When Lu4Ru7Ge6 (Im-3m) (at the r2SCAN equilibrium geometry) is calculated with HSE06, the mean Fermi velocity is 3.52 ×10⁵ m/s.
When LuIr3B2 (P6/mmm) (at the r2SCAN equilibrium geometry) is calculated with HSE06, the mean Fermi velocity is 6.78 ×10⁵ m/s.
When Hf5Ir3 (P6_3/mcm) (at the r2SCAN equilibrium geometry) is calculated with r2SCAN with spin–orbit coupling, the mean Fermi velocity is 2.10 ×10⁵ m/s.
When Sc2Ru12P7 (P-6) (at the r2SCAN equilibrium geometry) is calculated with GGA-PBEsol, the mean Fermi velocity is 2.06 ×10⁵ m/s.
We ran HSE06 on Ca2MgPt2 (Immm) (r2SCAN-relaxed structure, a < b < c) and found that its mean Fermi velocity is 8.73 ×10⁵ m/s.
When La2Rh7 (R-3m) (at the r2SCAN equilibrium geometry) is calculated with HSE06, the mean Fermi velocity is 4.74 ×10⁵ m/s.
We ran LAK on CaBe2Ge2 (P4/nmm) (at the r2SCAN equilibrium geometry) and found that its mean Fermi velocity is 12.5 ×10⁵ m/s.
When β-IrSn4 (at the r2SCAN equilibrium geometry) is calculated with LAK, the mean Fermi velocity is 7.55 ×10⁵ m/s.